Simulation summary

| Crystal | Symmetry | System | Method | Remark | Result |
|---|---|---|---|---|---|
| TiTa3C3 | #160 | - | PET-MAD-S 1.6 (machine-learned potential) | - | C44 112.6 GPa; Poisson's ratio (Voigt–Reuss–Hill average) 0.259; polycrystalline P-wave velocity 5.820 km s⁻¹; S-wave velocity of the polycrystalline material 3.317 km s⁻¹; elastic-constant Debye temperature TD 479.3 K |
| NbMoS4 | #8 | atomically thin sheet, 1L nanosheet | SevenNet-0 (machine-learned potential) | doubtful: it includes the strain energy of another functional's geometry | formation energy -0.95 eV per atom |